Simulation summary

orthorhombic Y3La3Si4 (space group Amm2, No. 38)
functional: r2SCAN meta-GGA
resistivity times mean free path along worst axis: 38.6 ×10⁻¹⁶ Ω m²
spin polarisation of current: 20 %

orthorhombic CuAg5Se4 (space group Immm, No. 71)
functional: r2SCAN meta-GGA
resistivity times mean free path along worst axis: 37.0 ×10⁻¹⁶ Ω m²

tetragonal Cu5Pd4Fe (space group P4/mmm, No. 123)
functional: r2SCAN meta-GGA
resistivity times mean free path along worst axis: 19.4 ×10⁻¹⁶ Ω m²
spin polarisation of current: 41 %

ZrPd12Sn3 (space group P4/mmm)
functional: r2SCAN meta-GGA
resistivity times mean free path along worst axis: 43.5 ×10⁻¹⁶ Ω m²

orthorhombic GaSc4O (space group Cmcm, No. 63)
functional: r2SCAN meta-GGA
resistivity times mean free path along worst axis: 34.9 ×10⁻¹⁶ Ω m²

Pd5B (space group Cm)
functional: r2SCAN meta-GGA
resistivity times mean free path along worst axis: 17.0 ×10⁻¹⁶ Ω m²

orthorhombic Ga3YSr (space group Cmcm, No. 63)
functional: r2SCAN meta-GGA
resistivity times mean free path along worst axis: 80.3 ×10⁻¹⁶ Ω m²

tetragonal RuEuB (space group P4/nmm, No. 129)
functional: r2SCAN+rVV10
resistivity times mean free path along worst axis: 112 ×10⁻¹⁶ Ω m²
spin polarisation of current: -13 %